First-principles data

crystal; case; method; remark; ΔEr (each adsorbed species calculated separately) [eV]
reaction Ru(EtCp)(dmpd)* + O* → Ru(cyclo[C(CHCH3)CHCHCHCH])(dmpd)* + OH* on Ru(0001); dmpd: 2,4-dimethylpentadienyl; optB88-vdW//rev-vdW-DF2; "this method puts whole depositions too far uphill; an adsorbed state has a lower form, perhaps behind a barrier"; -1.78
decomposition of surface-bound CH3N(C)CH2 to surface-bound CH3N(C)CH and hydrogen adatom on Ni(111); -; r²SCAN+rVV10//rev-vdW-DF2; not checked against measurements; 0.13